Computed values

| Compound | Symmetry | Case | lab value | Functional | Result |
|---|---|---|---|---|---|
| Zr3MoN4 | P-6m2 | - | - | DFT (PBE) | B0 262 GPa |
| SnF4 | I4/mmm | substitutional gallium on the tin site, substituted fraction x = 1/5 | - | r²SCAN+D3(BJ) | a 4.006 Å; unit-cell parameter c 7.908 Å; average nearest-neighbor distance at the 6-coordinate dopant site 1.897 Å; volume change per atom -1.341 % |
| Cu2O | Pn-3m | (111) surface, 5.0 Å film | Cu2O (Pn-3m): electron affinity 3.1 eV (approximate value) | DFT (PBE) | CBM depth below vacuum 4.47 eV |
| fluorite-type CoSi2 | Fm-3m | - | - | DFT (PBEsol) | N(E) within ~0.2 eV of EF 0.343 states/eV per atom; mean magnitude of the group velocity on the Fermi surface 7.454 10⁵ m/s |